At the HSE06+D3(BJ) level, ordered AlP0.5As0.5 (space group No. 160) shows a theoretical lowest direct bandgap of 3.013 eV.
According to GGA-PBE, In2GaAl3N6 (space group P31m) (P31m order with 33% unlike pairs) has a V/N of 12.5 Å^3/atom.
According to PET-MAD-S 1.6 (machine-learned potential), In4PAsSb2 (space group No. 160) (-0.5% biaxial strain in the (0001) plane) has a V/N of 30.6 Å^3/atom.
According to GGA-PBE, SiO2 (space group No. 33) (-3% uniaxial strain along [001]) has a theoretical bandgap of 5.63 eV. When unstrained SiO2 (hexagonal, P3121) is measured, the band gap is 8.9 eV (direct).
At the GGA-PBE level, ordered MnSe0.5Te0.5 (space group No. 115) (on the lattice of Cd2SeTe) shows a lowest zone-centre optic mode frequency (negative when imaginary) of 66.76 cm^-1.
At the GGA-PBEsol level, La3FeAl2O9 (space group P4/mmm) (+2% biaxial strain in the (110) plane) shows a lattice parameter a of 3.788 Å, a lattice parameter c of 11.62 Å, a ρ of 6.684 g/cm3, a nearest-neighbor distance averaged over all atoms of 2.048 Å, a d_min(Al–first shell) of 1.894 Å and a longest Al bond length in the first coordination shell of 1.924 Å.
According to r²SCAN, hexagonal perovskite CsMgCl3 has an electron effective mass of 0.39 m_0.
According to PBE0@PBE, HgZn3Se2Te2 (space group No. 25) has a theoretical bandgap of 1.91 eV.
According to PBE+D3(BJ), W3ReS2Se6 (space group No. 156) has a ρ of 9.304 g/cm3, a nearest-neighbor distance averaged over all atoms of 2.491 Å, a lattice parameter a of 3.229 Å, a lattice parameter c of 25.21 Å and a mean bond length between the Re site and its 6 nearest neighbours of 2.528 Å.
At the rev-vdW-DF2 level, ordered Cd0.5Zn0.5Te (space group No. 156) (-3% uniaxial strain along [11-20]) shows a directional harmonic mean hole mass ⟨1/m_h*⟩⁻¹ of 0.131 m_0, an elastic strain energy of 3.914 meV atom⁻¹ and a σ (uniaxial, tension positive) of -1.345 GPa.
At the PBE+D3(BJ) level, ZnSe2 (space group No. 194) shows a ρ of 6.136 g/cm3, a nearest-neighbor distance averaged over all atoms of 2.584 Å, a lattice parameter a of 3.647 Å, a lattice parameter c of 10.50 Å and a shortest distance between zinc and a neighbouring atom of 2.584 Å.
At the LDA level, ReMn5Pt2 (space group No. 123) (+3% biaxial strain in the (001) plane, other dimensions held) shows a D(E) averaged from about 0.2 eV below to about 0.2 eV above E_F of 0.989 states/eV per atom, a spin polarization near E_F of -9.30 % and a maximum local spin moment of 3.166 Bohr magnetons.
According to SCAN, YSc (space group No. 187) (+1.2% biaxial strain in the (0001) plane) has a D(E) averaged from about 0.2 eV below to about 0.2 eV above E_F of 1.915 states/eV per atom, an elastic strain energy of 2.037 meV atom⁻¹ and a mean in-plane stress σ_∥ (positive = tensile) of 1.125 GPa.
According to PET-OMAD-S (machine-learned potential), Ti2GaAl (space group Pmmm) has a lowest zone-centre optic mode frequency (negative when imaginary) of 144.3 cm^-1.
At the PBE+D3(BJ) level, ordered GaSe0.25S0.75 (space group No. 156) (+0.5% biaxial strain in the (0001) plane) shows a V/N of 22.4 Å^3/atom.
According to GGA-PBE, LuScSi2O7 (space group C2) (+1.6% biaxial strain in the (010) plane) has an electron effective mass of 2.52 m_0.